According to HSE06 on r2SCAN geometries, an In atom (bonded to 5 O; 3.62 Å from the defect) at interstitial H (charge +1; as a hydroxyl; nearest metals In at 2.5 Å, In at 2.7 Å, In at 2.7 Å, Ga at 2.7 Å and Ga at 2.8 Å) in amorphous InGaZnO₄ (a-InGaZnO₄) (remark: such values missed their lab check, which had only other elements; a learned potential made the glass) has a ¹¹⁵In quadrupolar coupling constant C_Q of 214 MHz. At the HSE06 on r2SCAN geometries level, an In atom (bonded to 5 O; 3.25 Å from the defect) at interstitial H (charge -1; as a hydroxyl; nearest metals Ga at 2.4 Å, In at 2.6 Å, Zn at 2.7 Å, In at 2.7 Å and In at 2.9 Å) in amorphous 3:1:2 indium-gallium-zinc oxide (remark: such values missed their lab check, which had only other elements; a learned potential made the glass; metals trap two of the electrons, and in HSE06 such forms are almost never as stable as charge +1; includes a lasting rearrangement of the glass) shows a ¹¹⁵In quadrupolar coupling constant C_Q of 220 MHz. According to LAK on r2SCAN geometries, an In atom (bonded to 6 O; 2.07 Å from the defect) at an O vacancy (charge +2; the missing O was bonded to 4 In; nearest metals In at 2.1 Å, In at 2.2 Å, In at 2.5 Å, In at 2.7 Å and Ga at 3.7 Å) in amorphous indium gallium oxide with an atomic In:Ga ratio of 1:1 (remark: such values missed their lab check, which had only other elements; a learned potential made the glass) has a ¹¹⁵In quadrupolar coupling constant C_Q of 103 MHz. According to r²SCAN, an In atom (bonded to 5 O at 2.08 to 2.19 Å) in amorphous 4:2:3 indium-gallium-zinc oxide (melt-quench model no. 1, without defects) (remark: such values missed their lab check, which had only other elements; a learned potential made the glass) has a ¹¹⁵In quadrupolar coupling constant C_Q of 270 MHz and an asymmetry parameter of the nuclear quadrupole interaction of 0.56. At the r²SCAN level, an In atom (bonded to 6 O; 2.87 Å from the defect) at interstitial H (charge +1; as a hydroxyl; nearest metals In at 2.7 Å, Ga at 2.7 Å, In at 2.7 Å, In at 2.8 Å and In at 2.9 Å) in amorphous 4:1:1 indium-gallium-zinc oxide (remark: such values missed their lab check, which had only other elements; a learned potential made the glass) shows a ¹¹⁵In quadrupolar coupling constant C_Q of 167 MHz and an asymmetry parameter of the nuclear quadrupole interaction of 0.40. According to r²SCAN, an In atom (bonded to 5 O; 3.70 Å from the defect) at interstitial H (charge -1; as a hydroxyl; nearest metals In at 2.4 Å, In at 2.5 Å, In at 2.6 Å, In at 2.9 Å and In at 3.1 Å) in amorphous 10:1:1 indium-gallium-zinc oxide (remark: such values missed their lab check, which had only other elements; a learned potential made the glass; it may ionize in a larger cell; metals trap two of the electrons, and in HSE06 such forms are almost never as stable as charge +1) has a ¹¹⁵In quadrupolar coupling constant C_Q of 130 MHz and an asymmetry parameter of the nuclear quadrupole interaction of 0.43. At the LAK on r2SCAN geometries level, an In atom (bonded to 5 O; 2.65 Å from the defect) at interstitial H (charge +1; as a hydroxyl; nearest metals In at 2.5 Å, In at 2.6 Å, Zn at 2.7 Å, In at 2.8 Å and Zn at 2.8 Å) in amorphous In-Ga-Zn oxide (In:Ga:Zn = 1:1:2) (remark: such values missed their lab check, which had only other elements; a learned potential made the glass) shows a ¹¹⁵In quadrupolar coupling constant C_Q of -332 MHz. According to HSE06 on r2SCAN geometries, an In atom (bonded to 6 O; 3.47 Å from the defect) at an O vacancy (charge +2; the missing O was bonded to 2 In and 1 Ga; nearest metals Ga at 1.8 Å, In at 2.5 Å, In at 2.6 Å, In at 2.9 Å and In at 3.4 Å) in amorphous indium gallium oxide with an atomic In:Ga ratio of 2:1 (remark: such values missed their lab check, which had only other elements; a learned potential made the glass; includes a lasting rearrangement of the glass) has a ¹¹⁵In quadrupolar coupling constant C_Q of 185 MHz. At the r2SCAN with semicore states level, an In atom (bonded to 6 O at 2.17 to 2.29 Å) in amorphous indium zinc oxide with an atomic In:Zn ratio of 5:1 (melt-quench model no. 2, without defects) (remark: such values missed their lab check, which had only other elements; a learned potential made the glass) shows a ¹¹⁵In quadrupolar coupling constant C_Q of -169 MHz. According to LAK on r2SCAN geometries, an In atom (bonded to 6 O at 2.11 to 2.29 Å) in amorphous indium zinc oxide with an atomic In:Zn ratio of 1:3 (melt-quench model no. 4, without defects) (remark: such values missed their lab check, which had only other elements; a learned potential made the glass) has a ¹¹⁵In quadrupolar coupling constant C_Q of 139 MHz. According to LAK on r2SCAN geometries, an In atom (bonded to 5 O at 2.09 to 2.20 Å) in amorphous 5:1:6 indium-gallium-zinc oxide (melt-quench model no. 1, without defects) (remark: such values missed their lab check, which had only other elements; a learned potential made the glass) has a ¹¹⁵In quadrupolar coupling constant C_Q of 364 MHz. At the r²SCAN level, an In atom (bonded to 6 O; 3.92 Å from the defect) at interstitial H (charge -1; as H on metal; nearest metals In at 1.9 Å, In at 2.0 Å, Zn at 3.1 Å, Zn at 3.2 Å and In at 3.3 Å) in amorphous 2:1:2 indium-gallium-zinc oxide (remark: such values missed their lab check, which had only other elements; a learned potential made the glass; the structure isn't a minimum in HSE06; usually not the lowest form at this charge; the sign means little, as η is near 1) shows a ¹¹⁵In quadrupolar coupling constant C_Q of -152 MHz and an asymmetry parameter of the nuclear quadrupole interaction of 0.94. According to HSE06 on r2SCAN geometries, an In atom (bonded to 6 O at 2.11 to 2.39 Å) in amorphous 5:1:3 indium-gallium-zinc oxide (melt-quench model no. 4, without defects) (remark: such values missed their lab check, which had only other elements; a learned potential made the glass) has a ¹¹⁵In quadrupolar coupling constant C_Q of -101 MHz. According to HSE06 on r2SCAN geometries, an In atom (bonded to 5 O; 3.21 Å from the defect) at interstitial H (charge -1; as H on metal; nearest metals Zn at 1.5 Å, Ga at 2.1 Å, In at 2.6 Å, In at 3.2 Å and Ga at 3.5 Å) in amorphous 2:1:1 indium-gallium-zinc oxide (remark: such values missed their lab check, which had only other elements; a learned potential made the glass; usually not the lowest form at this charge) has a ¹¹⁵In quadrupolar coupling constant C_Q of -268 MHz. At the r²SCAN level, an In atom (bonded to 6 O; 3.66 Å from the defect) at an O vacancy (charge +2; the missing O was bonded to 3 In; nearest metals In at 2.5 Å, In at 2.7 Å, In at 2.8 Å, In at 2.9 Å and In at 3.6 Å) in amorphous In₂O₃ (a-In₂O₃) (remark: such values missed their lab check, which had only other elements; a learned potential made the glass) shows a ¹¹⁵In quadrupolar coupling constant C_Q of 129 MHz and an asymmetry parameter of the nuclear quadrupole interaction of 0.66. At the HSE06 on r2SCAN geometries level, an In atom (bonded to 5 O; to 6 O without the defect; 3.22 Å from the defect) at interstitial H (charge -1; as H on metal; nearest metals In at 1.8 Å, In at 1.9 Å, Ga at 3.1 Å, In at 3.2 Å and In at 3.4 Å) in amorphous In-Ga oxide (In:Ga = 3:1) (remark: such values missed their lab check, which had only other elements; a learned potential made the glass; usually not the lowest form at this charge; includes a lasting rearrangement of the glass; the sign means little, as η is near 1) shows a ¹¹⁵In quadrupolar coupling constant C_Q of -177 MHz.